{"compound": "Cr₄Hf₂Ge₅", "space_group": "Ibam, No. 72", "system": "neutral Hf monovacancy, 44-atom cell", "method": "DFT (PBEsol)", "remark": "doubtful", "N(E) within ~0.4 eV of EF [states/eV per atom]": 0.753, "spin polarization near the Fermi level [%]": -0.15, "total spin moment per cell [μB]": 3.017, "largest local magnetic moment (spin contribution) [μB]": 1.020}
{"compound": "NbWIrO9", "space_group": "P3", "system": "neutral O vacancy (next to 1 Nb and 1 W), 36-atom cell", "method": "hybrid DFT (HSE06)", "N(E) within ~0.4 eV of EF [states/eV per atom]": 0.251}